{"compound": "Ga-doped polar orthorhombic Hf0.25Zr0.75O2 (Pca2₁) with Ga on 6.25% of cation sites and charge-compensating vacancies on 1.56% of O sites", "system": "stress-free, one quasi-random Zr23Hf7Ga2O63 cell", "method": "r2SCAN+rVV10", "mass per unit volume [g/cm^3]": 6.951, "effective frequency of the polar lattice vibrations [cm-1]": 283}
{"compound": "amorphous In-Ga-Zn oxide (In:Ga:Zn = 4:1:1)", "system": "O atom (bonded to 1 In, 1 Ga and 2 Zn at 1.90 to 2.22 Å), defect-free, quenched sample 6", "method": "r2SCAN with semicore states", "remark": "such values missed their lab check; a learned potential made the glass; the sign means little, as η is near 1", "¹⁷O quadrupole coupling constant (C_Q) [MHz]": -3.23}
{"compound": "the aqueous cleavage of the Si-O bond of Si(C2H5)(CH3)2-OSiH3 (a cluster model of a silylated oxide or low-k film) by acid hydrolysis with H3O⁺", "system": "3 further explicit waters, etchant at 1 mol/L, direct path with no adduct", "method": "ωB97M-V/SMD//B3LYP-D4", "remark": "this method missed its lab check; the change with temperature is unreliable; probably too high, as the hydronium must stay beside the bond", "overall free-energy barrier ΔG‡ (80 °C, largest climb from the reactants or any earlier minimum) [kJ/mol]": 107.3, "lg(k/s⁻¹) per bond from Eyring theory at 80 °C and c(etchant) = 1 mol/L": -3.0, "overall free-energy barrier ΔG‡ (160 °C, largest climb from the reactants or any earlier minimum) [kJ/mol]": 121.1, "lg(k/s⁻¹) per bond from Eyring theory at 160 °C and c(etchant) = 1 mol/L": -1.6}
{"compound": "reaction Al(CH3CH(CH2)CH3)3* → Al(CH3CH(CH2)CH3)2* + CH3CH(CH2)CH3* on Al-terminated RuAl(100) precovered with 1.9 CH3CH(CH2)CH3 per nm²", "system": "1.61 nm² cell", "method": "r2SCAN+rVV10//rev-vdW-DF2", "remark": "the same calculation in rev-vdW-DF2 missed its lab check on clean surfaces' barriers; any barrier to entering the layer is left out", "saddle-point energy with respect to the gaseous reactant [eV]": -0.90}
{"compound": "β-Ga2O3", "space_group": "C2/m", "system": "Fe on Ga's site next to interstitial H, on the Ga site with 6 O neighbours at a mean 2.00 Å, net spin 5 μB at charge +1 and 4 μB at charge 0, in a metastable form at charge +1", "method": "HISS", "remark": "such values missed their lab check", "luminescence band width at 0 K for capture of an electron by the defect with charge +1 [eV]": 0.56}
{"compound": "slab of Pca2_1 Hf0.5Zr0.5O2(111) in contact on both sides with the (111) surface of short-circuited platinum electrodes", "system": "6 cation planes thick, ordered alloy, fcc Pt strained to fit the film, abrupt single-domain model, polarization counted from cubic fluorite, with 1 O removed for each outermost cation at its top interface, polarized away from the top interface", "method": "RPBE on r2SCAN+rVV10 geometries", "remark": "the same calculation in HSE06 missed its lab check", "n-type SBH (polarization away from the interface) [eV]": 1.46, "electron SBH at the interface on the head side of the polarization vector [eV]": 2.14, "p-type Schottky barrier with polarisation pointing away from the interface [eV]": 2.70, "EF − EV at the interface that the polarisation points towards [eV]": 2.03}
{"compound": "monoclinic ZrO2", "space_group": "P21/c", "system": "Ge on Zr's site next to Si on Zr's site, in its lowest form at each charge", "method": "DFT-HSE06", "remark": "not checked against measurements", "ΔV_rel (q = -2, EF = EV) [Å^3]": 13.0, "relaxation volume of the defect with charge -2, electron chemical potential at the CBM [Å^3]": 14.1, "gradient of formation energy against tensile biaxial strain, (001) plane, charge -2, p-type limit (EF at VBM) [meV/%]": -91, "dE^f/dε under [100] uniaxial tension, charge state -2, EF = EV [meV/%]": -123}
{"compound": "sapphire (alumina)", "system": "interstitial H atom paired with Ca at the Al position (H_i–Ca_Al), charge -1, spin 1/2, about C1 symmetry, nucleus: O with 4 Al at 1.86 to 1.98 Å and 1 H at 2.06 Å, 2.06 Å from the atom with the most spin, the higher in isotropic coupling's size of 2 such", "method": "r2SCAN on HSE06 geometries", "remark": "this charge is never the stable one", "electric quadrupole interaction constant eQV_zz/h of O-17 [MHz]": 2.18, "spin-up minus spin-down electron count in the atom's Voronoi cell [electrons]": 0.048}
{"compound": "beta-Si3N4", "space_group": "P63/m", "system": "Tc on Si's site, net spin 2 μB at charge +1 and 1 μB at charge 0", "method": "DFT-r2SCAN", "remark": "such energies were too low in their lab check", "vertical optical emission energy, conduction band to defect, charge +1 before capture [eV]": 3.13, "vertical photoionization energy for electron emission from charge state 0 [eV]": 4.25, "Eem for hole capture at q = 0 (vertical, if radiative) [eV]": 0.74, "vertical valence-band-to-defect transition energy, initial charge +1 [eV]": 1.86}
{"compound": "amorphous GaZnO_x (Ga/Zn = 1/1)", "system": "O atom (bonded to 4 Zn; 2.91 Å from the defect) at interstitial H (charge -1; as H on metal; nearest metals Zn at 1.7 Å, Zn at 1.8 Å, Zn at 2.3 Å, Zn at 2.4 Å and Zn at 2.7 Å)", "method": "HSE06 on r2SCAN geometries", "remark": "such values missed their lab check; a learned potential made the glass; usually not the lowest form at this charge; includes a lasting rearrangement of the glass", "¹⁷O quadrupole coupling constant (C_Q) [MHz]": 2.11}
{"compound": "the reaction RhH(CO)4* + O* → RhH(CO)3* + CO2* on Rh(111) precovered with 10.2 O per nm²", "system": "1.57 nm² cell", "method": "harmonic transition-state theory on optB88-vdW//rev-vdW-DF2", "remark": "the same calculation in rev-vdW-DF2 missed its lab check on clean surfaces' barriers; it may split as it lands; the barrier may be too high, as the path starts above the reactants' lowest state; may be too fast, as any rise to the separated fragments isn't counted", "log₁₀(k1/s⁻¹), forward step, per site with θ = 1 for each adsorbed reactant, T = 200 °C": -3.3, "log₁₀(k1/s⁻¹), forward step, per site with θ = 1 for each adsorbed reactant, T = 300 °C": -0.5, "log₁₀(k1/s⁻¹), forward step, per site with θ = 1 for each adsorbed reactant, T = 400 °C": 1.5}
{"compound": "a-In–Ga–Zn–O with cation ratio In:Ga:Zn = 3:2:1", "system": "O atom (bonded to 2 Ga and 1 Zn; 3.90 Å from the defect) at an O vacancy (charge 0; the missing O was bonded to 3 In; nearest metals In at 1.7 Å, In at 2.0 Å, In at 2.3 Å, Ga at 3.0 Å and Ga at 3.5 Å)", "method": "DFT-r2SCAN", "remark": "not checked against measurements; a learned potential made the glass; with the core hole its sign may differ", "initial-state oxygen 1s core-electron binding energy minus its mean value in the film without defects [eV]": 0.00, "defect-induced initial-state shift in the O 1s binding energy of the same atom [eV]": 0.03}
{"compound": "tetragonal PbTiO3", "space_group": "P4mm", "system": "Bi on Ti's site, with the pure elements as reservoirs", "method": "rev-vdW-DF2 with HSE06 band edges", "remark": "not converged with the cell's size; not checked against measurements", "E_form (EF at midgap) [eV]": 6.93, "stable charge state q at midgap EF [e]": -1}
{"compound": "Si0.5Ge0.5(100)-(2×1), with one H on each dimer atom", "system": "etch step (*Ge)2(*SiH)Ge• + COF2(g) → (*Ge)2(*SiH)GeF + COF(g) (the dangling bond taking F from COF2), 1.22 nm² cell", "method": "HSE06-D3(BJ)//r2SCAN+rVV10", "remark": "this method missed its lab check on barriers; one random arrangement of the alloy; semilocal DFT tends to lower or remove radicals' barriers", "ΔE‡ relative to the adsorbed reactants [eV]": 1.46, "energy of the transition state with respect to the infinitely separated reactants [eV]": 1.25, "ΔE‡_rev (adsorbed products → TS) [eV]": 0.93, "effective activation energy Ea,eff (largest rise from any state to any subsequent state, desorption included) [eV]": 1.46}
{"compound": "amorphous Ga-Zn oxide (Ga:Zn = 1:2)", "system": "O atom (bonded to 1 Ga and 2 Zn; 2.71 Å from the defect) at an O vacancy holding one H (charge +1; as H on metal; the missing O was bonded to 1 Ga and 3 Zn; nearest metals Ga at 1.7 Å, Zn at 2.2 Å, Zn at 2.3 Å, Zn at 2.6 Å and Zn at 3.4 Å)", "method": "DFT-r2SCAN", "remark": "such values missed their lab check; a learned potential made the glass", "¹⁷O quadrupole coupling constant (C_Q) [MHz]": 4.21, "EFG tensor asymmetry": 0.32}
{"compound": "wurtzite AlN", "space_group": "P63mc", "system": "B on Al's site next to Li on Al's site, charge 0, spin 1, about C1 symmetry, nucleus: N with 3 Al at 1.89 to 1.90 Å and 1 Li at 2.27 Å, 3.46 Å from the atom with the most spin", "method": "DFT-HSE06", "¹⁴N isotropic hyperfine coupling constant [MHz]": 10.4, "dipolar hyperfine coupling T of ¹⁴N (A∥ = A_iso + 2T) [MHz]": 16.9, "e²Qq/h (¹⁴N) [MHz]": 5.30, "asymmetry parameter of the electric-field-gradient (EFG) tensor": 0.03, "spin-up minus spin-down electron count in the atom's Voronoi cell [electrons]": 0.724, "s-orbital spin population in the atom's PAW sphere [electrons]": 0.017}
{"compound": "a-In–Ga–Zn–O with cation ratio In:Ga:Zn = 1:4:1", "system": "Ga atom (bonded to 5 O at 1.88 to 2.02 Å), defect-free, quenched sample 7", "method": "LAK on r2SCAN geometries", "remark": "such values missed their lab check; a learned potential made the glass; the sign means little, as η is near 1", "⁷¹Ga C_Q [MHz]": 7.9}
{"compound": "Co", "space_group": "P63/mmc", "system": "free-standing 2.98 nm thick (10-10) film, 28 atomic layers, both faces Co-terminated and cut 0.71 Å above the next layer, 300 K, current along [1-210], by projection on atomic spheres", "method": "DFT-PBEsol", "remark": "a lower magnetic state may have been missed", "relative contribution of atomic layer 7 from the top to the ballistic conductance [%]": 3.4, "relative contribution of atomic layer 8 from the top to the ballistic conductance [%]": 3.6, "relative contribution of atomic layer 9 from the top to the ballistic conductance [%]": 3.5, "relative contribution of atomic layer 10 from the top to the ballistic conductance [%]": 3.5, "relative contribution of atomic layer 11 from the top to the ballistic conductance [%]": 3.5, "relative contribution of atomic layer 12 from the top to the ballistic conductance [%]": 3.6}
{"compound": "A-lanthanum oxide", "system": "N at the O position (NO), net spin 1 μB at charge +6 and 0 μB at charge +5, in a metastable form at charge +5", "method": "HISS", "remark": "it has rearranged away from the named sites; one charge is never the lowest (negative U); an unsure charge correction; the host also self-traps holes; such barriers missed their lab check, and real ones can be far lower", "ΔEb for hole capture, q = +5 (classical, from potential energy curves along the configuration coordinate) [eV]": 0.09, "non-radiative hole-capture barrier by Marcus theory, starting from charge state +5 [eV]": 0.10}
{"compound": "amorphous InGaO_x (In/Ga = 1/1)", "system": "O atom (neighbours In at 2.04 Å (which has 5 O), In at 2.06 Å (6 O), In at 2.10 Å (5 O); 2.69 Å from the defect) at an O vacancy (charge 0; the missing O was bonded to 3 In and 1 Ga; nearest metals In at 1.7 Å, Ga at 1.8 Å, In at 2.2 Å, In at 2.6 Å and Ga at 3.0 Å), 1 eV broadening, energy scale calibrated to ZnO's measured peak", "method": "r2SCAN with a full core hole", "remark": "such values missed their lab check; a learned potential made the glass", "O K-edge XANES onset energy at σ = 0.25 Mb [eV]": 531.42, "centre of gravity of the oxygen K-edge X-ray absorption spectrum over 528–548 eV [eV]": 538.81, "O K-edge XAS peak position (1st of 3 peaks) [eV]": 532.8, "E_peak (O K-edge XAS, 2nd of 3 peaks) [eV]": 539.2, "O K-edge XAS peak energy E_peak (3rd of 3) [eV]": 546.2}
{"compound": "tetragonal iridium oxide", "space_group": "P42/mnm, no. 136", "system": "one N atom captured by the O monovacancy, N next to 3 Ir and 1 O, including the vacancy's formation, N taken from N2 gas, removed O referred to the pure element", "method": "RPBE on rescaled r2SCAN geometries", "remark": "not checked against measurements", "heat of solution without zero-point correction [eV]": 1.78, "solution energy including r2SCAN zero-point energy [eV]": 1.83}
{"compound": "Ru(0001), with a quarter layer of O in hcp hollows (2×2)", "system": "C atom (bonded to 3 H and C; one of 6 alike) of intact adsorbed SiH2(NHtBu)2, coverage 0.57 per nm²", "method": "r2SCAN ΔSCF on r2SCAN+rVV10 geometries", "remark": "not checked against measurements; at best metastable, as a reacted form is lower", "core-level C 1s binding-energy shift (relative to C bonded to 3 H and C in gaseous SiH2(NHtBu)2, after adding the adsorbate-free surface's work function) [eV]": -0.62, "initial-state part of the C 1s shift (relative to C bonded to 3 H and C in gaseous SiH2(NHtBu)2, after adding the adsorbate-free surface's work function) [eV]": 0.92, "final-state (screening) part of the C 1s shift (relative to C bonded to 3 H and C in gaseous SiH2(NHtBu)2, after adding the adsorbate-free surface's work function) [eV]": -1.54}
{"compound": "wurtzite GaN with Sr on 12.5% of the cation sites and Zr on 12.5% of the cation sites", "system": "stress-free, one quasi-random Ga36Sr6Zr6N48 cell, lowest unconstrained path found for polarization reversal in 48 formula units", "method": "DFT (LDA)", "remark": "not checked against measurements", "ferroelectric switching barrier [meV per formula unit]": 68.6}
{"compound": "HfSiO4", "space_group": "I41/amd", "system": "B on Si's site next to Si on Hf's site, charge -1, Cs symmetry, local vibrational mode: the 3rd highest of 3, in a phonon gap", "method": "DFT-r2SCAN", "vibration angle of the defect's B atom with respect to the c-axis [deg]": 78}